Simulation summary

compound & space group & system & functional & ¹⁴N isotropic hyperfine coupling constant [MHz] & ¹⁴N anisotropic hyperfine constant b (A∥ = a + 2b) [MHz] & e²Qq/h (¹⁴N) [MHz] & EFG asymmetry parameter η & local spin population from Voronoi analysis [electrons] & spin-up minus spin-down s occupation in the atom's PAW sphere [electrons] \\
\hline
wurtzite AlN & P63mc & N on Al's site, charge -2, spin 1, about Cs symmetry, nucleus: N with 3 Al at 1.79 to 1.80 Å, 2.76 Å from the atom with the most spin, mean of 2 alike & hybrid DFT (HSE06) & 5.94 & 1.48 & -0.45 & 0.63 & 0.053 & 0.005 \\
beta-Si3N4 & P63/m & B on Si's site, charge 0, spin 1/2, about Cs symmetry, nucleus: N with 1 B at 1.74 Å and 2 Si at 1.81 Å, with the most spin & hybrid DFT (HSE06) & 31.6 & 36.6 & 3.35 & 0.03 & 0.741 & 0.021 \\